First-principles data

Task: estimate the LC-ωPBE-D3(BJ)/SMD//B3LYP-D4 result for Al-As bond oxidation in an aqueous medium with Br2 as the oxidizing agent (AlAs represented by an AlCl2(H2O)-AsH2 cluster) (microsolvated by 3 additional H2O, c(etchant) = 1 mol/L, oxidation in multiple steps) (remark: this method missed its lab check; rough, as its top isn't a saddle; the metal has fewer neighbors than in many solids, so may react far more easily than its film; the metal may hold too few waters; ωB97M-V's barriers on metals are below measured ones).
Answer: Gibbs free energy barrier at 25 °C (largest rise from the reactants or any preceding minimum) 11.1 kJ/mol and decadic logarithm of the Eyring–Polanyi rate per bond in s⁻¹ at 25 °C with etchant at 1 mol dm⁻³ 10.8

Q: What does LC-ωPBE-D3(BJ)/SMD//B3LYP-D4 give for the aqueous cleavage of the Mo-N bond of MoO2(OH)-NHMoO2OH (a cluster model of the oxidised surface of a nitride of Mo) by H2O2 (keeping its O-O bond) (3 further explicit waters, etchant at 1 mol/L, a path on which the metal first binds the new group) (remark: this method missed its lab check; the metal has fewer neighbors than in many solids, so may react far more easily than its film; the metal may hold too few waters; ωB97M-V's barriers on metals are below measured ones; forms with a further bridge, which can be much lower, were left out)?
A: The Gibbs free energy barrier at 25 °C (largest rise from the reactants or any preceding minimum) is 19.8 kJ/mol and the decadic logarithm of the Eyring–Polanyi rate per bond in s⁻¹ at 25 °C with etchant at 1 mol dm⁻³ is 9.3.

Task: estimate the PBE0-D3(BJ)/SMD//B3LYP-D4 result for the HF$_{2}$⁻-mediated aqueous cleavage of the Ge-Ge bond of GeH-Ge at a cage corner, in a ten-atom germanium cluster model capped with H mimicking a (111) face (3 further explicit waters, etchant at 1 mol/L, direct path with no adduct) (remark: this method missed its lab check; rough, as its top isn't a saddle; ωB97M-V's barriers for Ge and SiGe are far above those from measured etch rates).
Answer: Gibbs free energy barrier at 25 °C (largest rise from the reactants or any preceding minimum) 160.9 kJ/mol and decadic logarithm of the Eyring–Polanyi rate per bond in s⁻¹ at 25 °C with etchant at 1 mol dm⁻³ -15.4

Task: estimate the DLPNO-CCSD(T)/CBS//B3LYP-D4 plus ωB97M-V/SMD solvation result for the aqueous oxidation of the Si-H bond of SiH(CH3)2-H (a cluster model of hydrogen-rich SiC or SiCO) by H2O2 (3 further explicit waters, etchant at 1 mol/L, one-step oxidation) (remark: this method missed its lab check; another saddle is lower in this method).
Answer: Gibbs free energy barrier at 25 °C (largest rise from the reactants or any preceding minimum) 152.3 kJ/mol and decadic logarithm of the Eyring–Polanyi rate per bond in s⁻¹ at 25 °C with etchant at 1 mol dm⁻³ -13.9

Q: What does ωB97M-V/C-PCM//B3LYP-D4 give for the breaking of the silicon–oxygen bond of Si(OSiH$_{3}$)(OH)F-OSiH$_{3}$, a cluster mimicking SiO$_{2}$, by the F⁻ anion with the NH$_{4}$⁺ cation in water (3 further explicit waters, etchant at 1 mol/L, its parts already together, associative path) (remark: this method missed its lab check)?
A: The Gibbs free energy barrier at 25 °C (largest rise from the reactants or any preceding minimum) is 59.3 kJ/mol and the log10 of the per-bond transition state theory rate in s⁻¹ at 25 °C with 1 M preformed etchant complex is 2.4.

Q: What does ωB97M-V/SMD//B3LYP-D4 give for the oxidation of the Si–C bond in Si(OH)F$_{2}$-CH$_{3}$ (a cluster model of a low-k organosilicate dielectric) by aqueous H$_{2}$O$_{2}$ (3 further explicit waters, etchant at 1 mol/L, multistep oxidation) (remark: this method missed its lab check; probably too high, as this functional overestimates saddles with a long O-O bond)?
A: The Gibbs free energy barrier at 25 °C (largest rise from the reactants or any preceding minimum) is 147.0 kJ/mol, the decadic logarithm of the Eyring–Polanyi rate per bond in s⁻¹ at 25 °C with etchant at 1 mol dm⁻³ is -13.0 and the common logarithm of the per-bond second-order rate constant k$_{2}$ in L mol⁻¹ s⁻¹ (Eyring theory, 25 °C, infinite dilution) is -13.0.

Q: What does PBE0-D3(BJ)/SMD//B3LYP-D4 give for the aqueous cleavage of the Si-O bond of Si(OH)2-O in the ring Si(OH)2O(SiH2O)2 (a cluster model of strained SiO2) by two HF (3 further explicit waters, etchant at 1 mol/L, its parts already together, associative path) (remark: this method missed its lab check)?
A: The Gibbs free energy barrier at 25 °C (largest rise from the reactants or any preceding minimum) is 55.1 kJ/mol and the log10 of the per-bond transition state theory rate in s⁻¹ at 25 °C with 1 M preformed etchant complex is 3.1.

Q: What does ωB97M-V/SMD//B3LYP-D4 give for HF$_{2}$⁻ attack on a GaCl$_{2}$(H$_{2}$O)-OGa(OH)$_{2}$(H$_{2}$O) cluster representing Ga$_{2}$O$_{3}$ with Ga–O bond rupture in aqueous medium (3 further explicit waters, etchant at 1 mol/L, a path on which the metal first binds the new group) (remark: this method missed its lab check; another path, with a much lower barrier, may be taken instead; the metal has fewer neighbors than in many solids, so may react far more easily than its film; the metal may hold too few waters; ωB97M-V's barriers on metals are below measured ones; forms with a further bridge, which can be much lower, were left out)?
A: The Gibbs free energy barrier at 25 °C (largest rise from the reactants or any preceding minimum) is 29.5 kJ/mol and the decadic logarithm of the Eyring–Polanyi rate per bond in s⁻¹ at 25 °C with etchant at 1 mol dm⁻³ is 7.6.

Task: estimate the ωB97M-V/SMD//B3LYP-D4 result for water-induced Hf–O bond scission in aqueous Hf(OH)$_{3}$-OHf(OH)$_{3}$ (a molecular model of HfO$_{2}$) (6 further explicit waters, in pure water, hydrolysis) (remark: this method missed its lab check; the metal has fewer neighbors than in many solids, so may react far more easily than its film; the metal may hold too few waters; ωB97M-V's barriers on metals are below measured ones; forms with a further bridge, which can be much lower, were left out).
Answer: Gibbs free energy barrier at 25 °C (largest rise from the reactants or any preceding minimum) 49.6 kJ/mol and log10 of the Eyring rate constant per bond (s⁻¹) in pure water at 25 °C 4.1

Task: estimate the ωB97M-V/C-PCM//B3LYP-D4 result for the cleavage of the Al–O bond by HCl in water for the Al(OH)$_{2}$(H$_{2}$O)-OAl(OH)$_{2}$(H$_{2}$O) cluster model of Al$_{2}$O$_{3}$ (3 further explicit waters, etchant at 1 mol/L, its parts already together, a path on which the metal first binds the new group) (remark: this method missed its lab check; the vibrations don't confirm a saddle; the metal has fewer neighbors than in many solids, so may react far more easily than its film; the metal may hold too few waters; ωB97M-V's barriers on metals are below measured ones; forms with a further bridge, which can be much lower, were left out).
Answer: Gibbs free energy barrier at 25 °C (largest rise from the reactants or any preceding minimum) 54.7 kJ/mol and log10 of the per-bond transition state theory rate in s⁻¹ at 25 °C with 1 M preformed etchant complex 3.2

Q: What does r2SCAN-D4/SMD//B3LYP-D4 give for the BN cluster model B(NH$_{2}$)(OH)–NHB(NH$_{2}$)$_{2}$ undergoing B–N bond cleavage by H$_{3}$PO$_{4}$ (aq) (3 further explicit waters, etchant at 1 mol/L, an alternative to the lowest path found, associative path) (remark: this method missed its lab check)?
A: The Gibbs free energy barrier at 25 °C (largest rise from the reactants or any preceding minimum) is 41.8 kJ/mol.

Task: estimate the ωB97M-V/C-PCM//B3LYP-D4 result for the aqueous cleavage of the Sn-O bond of Sn(OH)3-OZn(OH)(H2O)2 (a cluster model of an oxide of In, Ga, Zn or Sn, such as IGZO or ITO) by HF with H3O⁺ (3 further explicit waters, etchant at 1 mol/L, its parts already together, a path on which the metal first binds the new group) (remark: this method missed its lab check; the metal has fewer neighbors than in many solids, so may react far more easily than its film; the metal may hold too few waters; ωB97M-V's barriers on metals are below measured ones; forms with a further bridge, which can be much lower, were left out).
Answer: Gibbs free energy barrier at 25 °C (largest rise from the reactants or any preceding minimum) 52.1 kJ/mol and log10 of the per-bond transition state theory rate in s⁻¹ at 25 °C with 1 M preformed etchant complex 3.7

Task: estimate the ωB97M-V/SMD//B3LYP-D4 result for the aqueous cleavage of the Si-N bond of SiH(OH)2-NHSiH3 (a cluster model of silicon nitride) by HF with H3PO4 (3 further explicit waters, etchant at 1 mol/L, its parts already together, associative path) (remark: this method missed its lab check; ωB97M-V's Si-N barriers are far below those from measured etch rates).
Answer: Gibbs free energy barrier at 25 °C (largest rise from the reactants or any preceding minimum) 39.3 kJ/mol and log10 of the per-bond transition state theory rate in s⁻¹ at 25 °C with 1 M preformed etchant complex 5.9

Task: estimate the r2SCAN-D4/SMD//B3LYP-D4 result for the aqueous cleavage of the Si-O bond of Si(OSiH3)2(O⁻)-OSiH3 (a cluster model of SiO2 in an alkali) by acid hydrolysis with H3O⁺ (3 further explicit waters, etchant at 1 mol/L, associative path) (remark: this method missed its lab check).
Answer: Gibbs free energy barrier at 25 °C (largest rise from the reactants or any preceding minimum) 59.2 kJ/mol and decadic logarithm of the Eyring–Polanyi rate per bond in s⁻¹ at 25 °C with etchant at 1 mol dm⁻³ 2.4

Q: What does LC-ωPBE-D3(BJ)/SMD//B3LYP-D4 give for the aqueous cleavage of the Si-H bond of Si(GeH3)3-H (a cluster model of SiGe) by acid hydrolysis with H3O⁺ (3 further explicit waters, etchant at 1 mol/L, direct path with no adduct) (remark: this method missed its lab check; probably too high, as the hydronium must stay beside the bond)?
A: The Gibbs free energy barrier at 25 °C (largest rise from the reactants or any preceding minimum) is 140.1 kJ/mol and the decadic logarithm of the Eyring–Polanyi rate per bond in s⁻¹ at 25 °C with etchant at 1 mol dm⁻³ is -11.7.

Task: estimate the ωB97M-V/C-PCM//B3LYP-D4 result for HF-induced splitting of Si(OH)$_{3}$-NHSi(CH$_{3}$)$_{3}$ (SiCN model cluster) at its Si–N bond with H$_{3}$O⁺ as co-reactant under aqueous conditions (3 further explicit waters, etchant at 1 mol/L, its parts already together, associative path) (remark: this method missed its lab check; ωB97M-V's Si-N barriers are far below those from measured etch rates).
Answer: Gibbs free energy barrier at 25 °C (largest rise from the reactants or any preceding minimum) 29.2 kJ/mol and log10 of the per-bond transition state theory rate in s⁻¹ at 25 °C with 1 M preformed etchant complex 7.7